First-principles data

H_i point defect near the interface of a-Al2O3 on a-SiO2, depth of 3.6 Å in amorphous SiO2 from interface 1, 1 O neighbor(s) in charge state +1, 1 Si neighbor(s) in charge state -1 by TASK (remark: one site in one model; a metastable level in HSE06; its depth differs with its charge; the same calculation in HSE06 missed its lab check) => +1/0 trap level above the valence band edge of amorphous Al2O3 4.53 eV, 0/-1 trap level above the valence band edge of amorphous Al2O3 2.03 eV